PH3 adsorbed on bare rutile GeO2(110), coverage 0.93 per nm², intact
functional: r²SCAN+rVV10
shortest bond from adsorbate P to surface Ge: 2.47 Å
largest change in P-H bond length on adsorption: -0.015 Å